First-principles data

ordered Hg$_{0.5}$Zn$_{0.5}$Se$_{0.5}$Te$_{0.5}$ [R3m], uniaxial strain ∥ [11-20]: +2% by PET-OMAD-S+D3(BJ) (machine-learned potential) → strain energy E$_s$ 1.540 meV atom⁻¹, uniaxial stress (tension positive) 0.916 GPa
CSi$_9$ [Cm], uniaxial strain ∥ [001]: -3.6% by SevenNet-0 (machine-learned potential) → strain energy E$_s$ 9.118 meV atom⁻¹, uniaxial stress (tension positive) -4.431 GPa
lonsdaleite Ge, +2.4% (0001) biaxial strain, out-of-plane dimension fixed by GFN1-xTB (tight binding) → strain energy E$_s$ 13.53 meV atom⁻¹, average in-plane stress (tensile positive) 3.496 GPa
GeSi3O8 [C2], +4.5% biaxial strain in the (001) plane, other dimensions held by DFT-PBE → strain energy E$_s$ 9.279 meV atom⁻¹, average in-plane stress (tensile positive) 2.185 GPa
PtNi3Si4 [Pmc21], +1.5% biaxial strain in the (001) plane by PET-MAD-S 1.6 (machine-learned potential) → strain energy E$_s$ 3.725 meV atom⁻¹, average in-plane stress (tensile positive) 3.053 GPa
Ba2ZrTiO6 [P4/mmm], -2.25% biaxial strain in the (001) plane, other dimensions held by DFT-PBE → strain energy E$_s$ 18.98 meV atom⁻¹, average in-plane stress (tensile positive) -9.872 GPa
Mn2FeTe3 [R-3c], -1.5% biaxial strain in the (0001) plane by DFT-PBEsol (remark: doubtful) → strain energy E$_s$ 3.509 meV atom⁻¹
Ni$_2$Cu$_3$ [C2/m], (001) plane strained biaxially by -3% by DFT (LDA) → strain energy E$_s$ 20.10 meV atom⁻¹, average in-plane stress (tensile positive) -10.53 GPa
B2 AuZn [Pm-3m], (001) plane strained biaxially by -1% by AM05 (remark: doubtful) → strain energy E$_s$ -0.373 meV atom⁻¹
RbSn$_2$PCl$_6$ [P4/mmm], (100) plane strained biaxially by +1.2% by MACE-MPA-0 (machine-learned potential) → strain energy E$_s$ 1.656 meV atom⁻¹, average in-plane stress (tensile positive) 0.666 GPa
Ti4HfCN4 [R3m], -1.5% biaxial strain in the (0001) plane by GFN1-xTB (tight binding) → strain energy E$_s$ 5.909 meV atom⁻¹, average in-plane stress (tensile positive) -7.146 GPa
RbNaH2O2 [Pm], -3% uniaxial strain along [001] by DFT-PBEsol → strain energy E$_s$ 1.760 meV atom⁻¹, uniaxial stress (tension positive) -1.034 GPa
Cu2ZnSnSe4 [I-42m], +4.5% biaxial strain in the (001) plane by MACE-MPA-0 (machine-learned potential) → strain energy E$_s$ 16.54 meV atom⁻¹, average in-plane stress (tensile positive) 2.360 GPa
ilmenite-type MgSiO$_3$, -3% (0001) biaxial strain, out-of-plane dimension fixed by DFT-PBE → strain energy E$_s$ 30.88 meV atom⁻¹, average in-plane stress (tensile positive) -18.83 GPa
SiO$_2$ [Pna2$_1$], uniaxial strain ∥ [001]: -0.8% by DFT-PBEsol → strain energy E$_s$ 0.183 meV atom⁻¹, uniaxial stress (tension positive) -0.480 GPa
InAl2N3 [P3m1], -2% uniaxial strain along [1-100] by DFT-PBEsol → strain energy E$_s$ 3.634 meV atom⁻¹, uniaxial stress (tension positive) -4.652 GPa
H$_2$MnFeO$_4$ [Pmc2$_1$], uniaxial strain ∥ [010]: -1.5% by PET-OMat-S (machine-learned potential) → strain energy E$_s$ 0.843 meV atom⁻¹, uniaxial stress (tension positive) -2.086 GPa
defect chalcopyrite CdIn$_2$Te$_4$, uniaxial strain ∥ [001]: +0.8% by SevenNet-l3i5 (machine-learned potential) → strain energy E$_s$ 0.135 meV atom⁻¹, uniaxial stress (tension positive) 0.141 GPa
Ni$_2$P [P-62m], uniaxial strain ∥ [0001]: -1.2% by DFT-PBE (remark: doubtful) → strain energy E$_s$ 0.339 meV atom⁻¹
NaLiTaVO6 [R3], -2.4% biaxial strain in the (11-20) plane by DFT (LDA) → strain energy E$_s$ 10.17 meV atom⁻¹, average in-plane stress (tensile positive) -6.433 GPa
Ruddlesden-Popper Sr$_2$TiO$_4$ [I4/mmm], (100) plane strained biaxially by -0.75% by rigid-ion Morse (force field) → strain energy E$_s$ 1.036 meV atom⁻¹, average in-plane stress (tensile positive) -1.618 GPa
CdGa$_2$S$_4$ [Fd-3m], uniaxial [001] strain of +2.4%, laterally clamped by DFT-PBEsol → strain energy E$_s$ 3.287 meV atom⁻¹, uniaxial stress (tension positive) 2.302 GPa
TiGeN$_2$O [Cm], +3% [001]/[010] shear strain by PET-MAD-S 1.6 (machine-learned potential) → strain energy E$_s$ 1.157 meV atom⁻¹, shear stress τ 0.890 GPa
Mn$_3$Co$_3$S$_8$ [R-3m], (0001) plane strained biaxially by -1.2% by MACE-MPA-0 (machine-learned potential) → strain energy E$_s$ 2.072 meV atom⁻¹, average in-plane stress (tensile positive) -1.801 GPa